ωB97M-V/C-PCM//B3LYP-D4 predicts that the aqueous cleavage of the Al-N bond of Al(OH)F(H2O)-NHAl(OH)2(H2O) (a cluster model of AlN) by HF with H3O⁺ (3 further explicit waters, etchant at 1 mol/L, its parts already together, a path on which the metal first binds the new group) (remark: this method missed its lab check; the change with temperature is unreliable; the metal has fewer neighbors than in many solids, so may react far more easily than its film; the metal may hold too few waters; ωB97M-V's barriers on metals are below measured ones; forms with a further bridge, which can be much lower, were left out) has a log10(k_Eyring/s⁻¹) per bond at 80 °C with 1 mol/L pre-associated etchant of 4.7. r2SCAN-D4/SMD//B3LYP-D4 gives aqueous-phase Ge–O bond scission in the cluster model Ge(GeH3)2(OH)–OGeH3 of native GeOx, etchant HCl (associative route in 1 M pre-associated etchant with 3 extra explicit solvent waters) (remark: this method missed its lab check; the change with temperature is unreliable) a log10(k_Eyring/s⁻¹) per bond at 80 °C with 1 mol/L pre-associated etchant of 8.3. ωB97M-V/C-PCM//B3LYP-D4 predicts that the aqueous cleavage of the Zn-O bond of Zn(OH)(H2O)2-OIn(OH)2(H2O) (a cluster model of an oxide of In, Ga, Zn or Sn, such as IGZO or ITO) by oxalic acid (3 further explicit waters, etchant at 1 mol/L, a path on which the metal first binds the new group) (remark: this method missed its lab check; the change with temperature is unreliable; the metal has fewer neighbors than in many solids, so may react far more easily than its film; the metal may hold too few waters; ωB97M-V's barriers on metals are below measured ones; forms with a further bridge, which can be much lower, were left out) has a log₁₀(k_TST/s⁻¹) per bond (80 °C, [etchant] = 1 M) of 9.4. PBE0-D3(BJ)/SMD//B3LYP-D4 predicts that the aqueous cleavage of the Si-O bond of Si(OH)3-OGe(OH)3 (a cluster model of SiGe's oxide) by HF with HCl (associative route in 1 M pre-associated etchant with 3 extra explicit solvent waters) (remark: this method missed its lab check; the change with temperature is unreliable) has a log10(k_Eyring/s⁻¹) per bond at 80 °C with 1 mol/L pre-associated etchant of 2.8. LC-ωPBE-D3(BJ)/SMD//B3LYP-D4 gives aqueous acid attack by H3O⁺ on cluster-modeled low-k organosilicate (Si(CH3)2(OH)-OH) with hydrolytic Si-O bond rupture (microsolvated by 3 extra waters, 1 mol/L etchant, associative route) (remark: this method missed its lab check; the change with temperature is unreliable; probably too high, as the hydronium must stay beside the bond) a log₁₀(k_TST/s⁻¹) per bond (80 °C, [etchant] = 1 M) of -0.6 and a log₁₀(k_TST/s⁻¹) per bond (160 °C, [etchant] = 1 M) of 0.1. ωB97M-V/C-PCM//B3LYP-D4 gives the aqueous reaction in which the HO2⁻ anion oxidizes the gallium–phosphorus bond of the GaP model cluster Ga(OH)2(H2O)-PH2 (3 additional explicit water molecules, 1 M etchant, stepwise oxidation) (remark: this method missed its lab check; probably too high, as this functional overestimates saddles with a long O-O bond; the metal has fewer neighbors than in many solids, so may react far more easily than its film; the metal may hold too few waters; ωB97M-V's barriers on metals are below measured ones) a log₁₀(k_TST/s⁻¹) per bond (25 °C, [etchant] = 1 M) of -8.7. LC-ωPBE-D3(BJ)/SMD//B3LYP-D4 predicts that the attack of HF(aq) that breaks the Si–N bond of Si(NH2)3-NH2 (a cluster representing silicon nitride) (microsolvated by 6 extra waters, 1 mol/L etchant, associative route) (remark: this method missed its lab check; the change with temperature is unreliable; ωB97M-V's Si-N barriers are far below those from measured etch rates) has a log₁₀(k_TST/s⁻¹) per bond (80 °C, [etchant] = 1 M) of 9.1. ωB97M-V/C-PCM//B3LYP-D4 predicts that the aqueous oxidation of the Si-Si bond of SiF3-SiH2PH2 (a cluster model of phosphorus-doped silicon) by peracetic acid (3 additional explicit water molecules, 1 M etchant, stepwise oxidation) (remark: this method missed its lab check; the change with temperature is unreliable) has a log₁₀(k_TST/s⁻¹) per bond (80 °C, [etchant] = 1 M) of 1.0. ωB97M-V/C-PCM//B3LYP-D4 predicts that the aqueous reaction of water with the SiGe model cluster Si(GeH3)(OH)F-GeH3 that breaks the Si–Ge bond (3 additional explicit water molecules, pure water, associative mechanism) (remark: this method missed its lab check; the change with temperature is unreliable; ωB97M-V's barriers for Ge and SiGe are far above those from measured etch rates) has a log10 of the pseudo-first-order Eyring rate constant per bond in s⁻¹ at 80 °C in pure water of -0.2 and a log10 of the pseudo-first-order Eyring rate constant per bond in s⁻¹ at 160 °C in pure water of 0.5. LC-ωPBE-D3(BJ)/SMD//B3LYP-D4 gives the aqueous cleavage of the Si-Si bond of SiF3-Si(OH)3 (a cluster model of silicon) by HF2⁻ (3 further explicit waters, etchant at 1 mol/L, associative path) (remark: this method missed its lab check; the change with temperature is unreliable) a log₁₀(k_TST/s⁻¹) per bond (80 °C, [etchant] = 1 M) of 1.0. r2SCAN-D4/SMD//B3LYP-D4 predicts that HF attack on a Sn(OH)-OSnOH cluster representing SnO with Sn–O bond rupture in aqueous medium (explicit solvation by 3 further H2O, 1 mol dm⁻³ etchant, mechanism in which the metal first coordinates the new ligand) (remark: this method missed its lab check; the change with temperature is unreliable; rough, as its top isn't a saddle; the metal has fewer neighbors than in many solids, so may react far more easily than its film; the metal may hold too few waters; ωB97M-V's barriers on metals are below measured ones; forms with a further bridge, which can be much lower, were left out) has a log₁₀(k_TST/s⁻¹) per bond (80 °C, [etchant] = 1 M) of 7.9. PBE0-D3(BJ)/SMD//B3LYP-D4 predicts that Si-O bond breaking by HF2⁻(aq) in SiO2 modeled as a Si(OSiH3)F2-OSiH3 cluster (microsolvated by 4 extra waters, 1 mol/L etchant, associative route) (remark: this method missed its lab check; the change with temperature is unreliable; rough, as its top isn't a saddle) has a log₁₀(k_TST/s⁻¹) per bond (80 °C, [etchant] = 1 M) of 6.3.